Computed values

crystal; symmetry; system; theory; result
LaNiO3; Imma; -; HSE06; "density of states within about 0.4 eV of the Fermi level 0.083 states/eV per atom; spin polarisation near the Fermi level 100 %; largest spin moment on one atom 1.210 μB"
ZrTi2TaN4; P2/m; C substituting for N (next to 2 Ta, 3 Ti and 1 Zr), 1 in 16; HSE06; density of states within about 0.4 eV of the Fermi level 0.297 states/eV per atom
PtNi2Cu3Al6; I4mm; -; BEEF-vdW; density of states within about 0.4 eV of the Fermi level 0.266 states/eV per atom
V15Ru; Pm-3m; Cr substituting for V (site 4 of 4), 1 in 30; OFR2; density of states within about 0.4 eV of the Fermi level 1.425 states/eV per atom